A surface Zr atom (bonded to 6 O, and to O of the adsorbate; 1.1 Å below the adsorbate-free surface's top heavy atom) beside intact adsorbed SiMe3(OMe) on clean monoclinic ZrO2(-111) slab (surface coverage 0.75 nm⁻²) was studied in HSE06 ΔSCF on r2SCAN+rVV10 geometries (remark: its lab check passed, but had no case like this; its calibration, in a metal, may not carry over; at best metastable, as a reacted form is lower; less sure for a transition metal in a compound), where its BE(Zr 3d5/2) relative to E_vac of the surface prior to adsorption (single-line experimental calibration) equals 187.07 eV.